DFT results

r2SCAN gives orthorhombic Y2FeCoAl4 [Amm2] a shortest Co–Al bond length of 2.46 Å, a shortest Fe–Al bond length of 2.51 Å, a shortest Y–Co bond length of 2.82 Å and a shortest Y–Fe bond length of 2.84 Å.
r2SCAN gives Y6PtIn2 [P-62m] a shortest Y–Pt bond length of 2.88 Å and a shortest Y–In bond length of 3.29 Å.